Simulation summary

Compound, Symmetry, System, Functional, Static permittivity
tetragonal ordered AlAs0.5P0.5, P-4m2, [001] axis strained uniaxially by +1.5%, DFT-LDA, 11.0